formula  space group  method  remark  mixing energy relative to Al<sub>2</sub>PAs and In<sub>2</sub>PAs in the Cm structure [meV per atom]
Al<sub>5</sub>InP<sub>3</sub>As<sub>3</sub>  P1  PW91  doubtful: it includes the strain energy of another functional's geometry  7.924